Crystal, Space group, Case, Theory, Result
Ru₃PtGa₄, R3̄m, "Si_Ga center (14-fold site), 1 in 16", r2SCAN meta-GGA, density of states within about 0.4 eV of the Fermi energy 0.292 states/eV per atom
Sr₄Cu₄Si₃Ge₅, Cm, -, r2SCAN meta-GGA, E_f -0.43 eV per atom